Calculated properties

At the r2SCAN level, Sc2Pt2Al [C2/c, monoclinic] shows an ε_2 at 0.5 eV excluding the intraband (Drude) term of 84, an ε_2 at 0.75 eV excluding the intraband (Drude) term of 48, an ε_2 at 1 eV excluding the intraband (Drude) term of 33, an ε_2 at 1.25 eV excluding the intraband (Drude) term of 24, an ε_2 at 1.5 eV excluding the intraband (Drude) term of 19 and an ε_2 at 2 eV excluding the intraband (Drude) term of 15.

At the r2SCAN level, LaTh3N4 [Cmmm, orthorhombic] shows an ε_2 at 0.5 eV excluding the intraband (Drude) term of 46, an ε_2 at 0.75 eV excluding the intraband (Drude) term of 9.7, an ε_2 at 1 eV excluding the intraband (Drude) term of 3.2, an ε_2 at 1.25 eV excluding the intraband (Drude) term of 1.4, an ε_2 at 1.5 eV excluding the intraband (Drude) term of 0.72 and an ε_2 at 2 eV excluding the intraband (Drude) term of 1.3.

According to r2SCAN, Ti3Rh5Pd [P6_3/mcm, hexagonal] has an ε_2 at 3 eV excluding the intraband (Drude) term of 34 and an ε_2 at 5 eV excluding the intraband (Drude) term of 8.3.

At the r2SCAN level, ZrCoAl [P-62m, hexagonal] shows an ε_2 at 3 eV excluding the intraband (Drude) term of 19 and an ε_2 at 5 eV excluding the intraband (Drude) term of 7.7.

According to r2SCAN, La2Rh4AuGe3 [P-4m2, tetragonal] has an ε_2 at 0.5 eV excluding the intraband (Drude) term of 71, an ε_2 at 0.75 eV excluding the intraband (Drude) term of 44, an ε_2 at 1 eV excluding the intraband (Drude) term of 37, an ε_2 at 1.25 eV excluding the intraband (Drude) term of 30, an ε_2 at 1.5 eV excluding the intraband (Drude) term of 23 and an ε_2 at 2 eV excluding the intraband (Drude) term of 18.

According to r2SCAN, ZrTaNb2 [Fm-3m] has an ε_2 at 0.5 eV excluding the intraband (Drude) term of 65, an ε_2 at 0.75 eV excluding the intraband (Drude) term of 29, an ε_2 at 1 eV excluding the intraband (Drude) term of 22, an ε_2 at 1.25 eV excluding the intraband (Drude) term of 19, an ε_2 at 1.5 eV excluding the intraband (Drude) term of 12 and an ε_2 at 2 eV excluding the intraband (Drude) term of 7.2.

At the r2SCAN level, Mg4Pd15Cu [P4/mmm, tetragonal] shows an ε_2 at 3 eV excluding the intraband (Drude) term of 10 and an ε_2 at 5 eV excluding the intraband (Drude) term of 4.9.

At the r2SCAN level, ScPdGa3 [Pm-3m, cubic] shows an ε_2 at 0.5 eV excluding the intraband (Drude) term of 40, an ε_2 at 0.75 eV excluding the intraband (Drude) term of 30, an ε_2 at 1 eV excluding the intraband (Drude) term of 26, an ε_2 at 1.25 eV excluding the intraband (Drude) term of 32, an ε_2 at 1.5 eV excluding the intraband (Drude) term of 33 and an ε_2 at 2 eV excluding the intraband (Drude) term of 21.

According to r2SCAN, Ir7Si [Fm-3m, cubic] has an ε_2 at 0.5 eV excluding the intraband (Drude) term of 64, an ε_2 at 0.75 eV excluding the intraband (Drude) term of 64, an ε_2 at 1 eV excluding the intraband (Drude) term of 39, an ε_2 at 1.25 eV excluding the intraband (Drude) term of 35, an ε_2 at 1.5 eV excluding the intraband (Drude) term of 40 and an ε_2 at 2 eV excluding the intraband (Drude) term of 33.

At the r2SCAN level, Nb2Co2Pt [P4/mbm, tetragonal] shows an ε_2 at 3 eV excluding the intraband (Drude) term of 30 and an ε_2 at 5 eV excluding the intraband (Drude) term of 12.

At the r2SCAN level, LaYSc2 [Cmmm, orthorhombic] shows an ε_2 at 3 eV excluding the intraband (Drude) term of 10 and an ε_2 at 5 eV excluding the intraband (Drude) term of 4.2.

At the r2SCAN level, CrRh2O6 [P4_2/mnm, tetragonal] shows an ε_2 at 0.5 eV excluding the intraband (Drude) term of 21, an ε_2 at 0.75 eV excluding the intraband (Drude) term of 11, an ε_2 at 1 eV excluding the intraband (Drude) term of 13, an ε_2 at 1.25 eV excluding the intraband (Drude) term of 13, an ε_2 at 1.5 eV excluding the intraband (Drude) term of 7.0 and an ε_2 at 2 eV excluding the intraband (Drude) term of 3.3.

At the r2SCAN level, NbRhSi [Pnma, orthorhombic] shows an ε_2 at 3 eV excluding the intraband (Drude) term of 18 and an ε_2 at 5 eV excluding the intraband (Drude) term of 9.6.

At the r2SCAN level, ZrCu7Al5 [Imm2, orthorhombic] shows an ε_2 at 0.5 eV excluding the intraband (Drude) term of 99, an ε_2 at 0.75 eV excluding the intraband (Drude) term of 55, an ε_2 at 1 eV excluding the intraband (Drude) term of 34, an ε_2 at 1.25 eV excluding the intraband (Drude) term of 30, an ε_2 at 1.5 eV excluding the intraband (Drude) term of 24 and an ε_2 at 2 eV excluding the intraband (Drude) term of 20.

At the r2SCAN level, Sr2PdAg3Sn4 [P-4m2, tetragonal] shows an ε_2 at 3 eV excluding the intraband (Drude) term of 9.9 and an ε_2 at 5 eV excluding the intraband (Drude) term of 5.1.

According to r2SCAN, SrTiAsF [P4/nmm, tetragonal] has an ε_2 at 3 eV excluding the intraband (Drude) term of 5.2 and an ε_2 at 5 eV excluding the intraband (Drude) term of 6.2.

According to r2SCAN, Sr2MgIr4Ge3 [P-4m2, tetragonal] has an ε_2 at 0.5 eV excluding the intraband (Drude) term of 50, an ε_2 at 0.75 eV excluding the intraband (Drude) term of 36, an ε_2 at 1 eV excluding the intraband (Drude) term of 29, an ε_2 at 1.25 eV excluding the intraband (Drude) term of 25, an ε_2 at 1.5 eV excluding the intraband (Drude) term of 21 and an ε_2 at 2 eV excluding the intraband (Drude) term of 18.

According to r2SCAN, Y6AuS5 [C2/m, monoclinic] has an ε_2 at 0.5 eV excluding the intraband (Drude) term of 33, an ε_2 at 0.75 eV excluding the intraband (Drude) term of 34, an ε_2 at 1 eV excluding the intraband (Drude) term of 34, an ε_2 at 1.25 eV excluding the intraband (Drude) term of 30, an ε_2 at 1.5 eV excluding the intraband (Drude) term of 23 and an ε_2 at 2 eV excluding the intraband (Drude) term of 11.

At the r2SCAN level, YCu8Ag3 [R3m, rhombohedral] shows an ε_2 at 0.5 eV excluding the intraband (Drude) term of 117, an ε_2 at 0.75 eV excluding the intraband (Drude) term of 91, an ε_2 at 1 eV excluding the intraband (Drude) term of 46, an ε_2 at 1.25 eV excluding the intraband (Drude) term of 29, an ε_2 at 1.5 eV excluding the intraband (Drude) term of 21 and an ε_2 at 2 eV excluding the intraband (Drude) term of 12.

At the r2SCAN level, La2Ag3Al5 [P-4m2] shows an ε_2 at 0.5 eV excluding the intraband (Drude) term of 82, an ε_2 at 0.75 eV excluding the intraband (Drude) term of 54, an ε_2 at 1 eV excluding the intraband (Drude) term of 39, an ε_2 at 1.25 eV excluding the intraband (Drude) term of 33, an ε_2 at 1.5 eV excluding the intraband (Drude) term of 23 and an ε_2 at 2 eV excluding the intraband (Drude) term of 26.

At the r2SCAN level, Mg6AgAu [P-6m2] shows an ε_2 at 0.5 eV excluding the intraband (Drude) term of 58, an ε_2 at 0.75 eV excluding the intraband (Drude) term of 43, an ε_2 at 1 eV excluding the intraband (Drude) term of 42, an ε_2 at 1.25 eV excluding the intraband (Drude) term of 37, an ε_2 at 1.5 eV excluding the intraband (Drude) term of 30 and an ε_2 at 2 eV excluding the intraband (Drude) term of 11.

At the r2SCAN level, ScRuIn3 [Pm-3m] shows an ε_2 at 0.5 eV excluding the intraband (Drude) term of 35, an ε_2 at 0.75 eV excluding the intraband (Drude) term of 24, an ε_2 at 1 eV excluding the intraband (Drude) term of 25, an ε_2 at 1.25 eV excluding the intraband (Drude) term of 29, an ε_2 at 1.5 eV excluding the intraband (Drude) term of 25 and an ε_2 at 2 eV excluding the intraband (Drude) term of 17.

At the r2SCAN level, ordered Hf0.5Zr0.5GeSb [P4mm, tetragonal] shows an ε_2 at 0.5 eV excluding the intraband (Drude) term of 17, an ε_2 at 0.75 eV excluding the intraband (Drude) term of 14, an ε_2 at 1 eV excluding the intraband (Drude) term of 15, an ε_2 at 1.25 eV excluding the intraband (Drude) term of 15, an ε_2 at 1.5 eV excluding the intraband (Drude) term of 15 and an ε_2 at 2 eV excluding the intraband (Drude) term of 21.

According to r2SCAN, Y2Au3Al4Si2 [Cmmm, orthorhombic] has an ε_2 at 0.5 eV excluding the intraband (Drude) term of 75, an ε_2 at 0.75 eV excluding the intraband (Drude) term of 48, an ε_2 at 1 eV excluding the intraband (Drude) term of 30, an ε_2 at 1.25 eV excluding the intraband (Drude) term of 27, an ε_2 at 1.5 eV excluding the intraband (Drude) term of 24 and an ε_2 at 2 eV excluding the intraband (Drude) term of 13.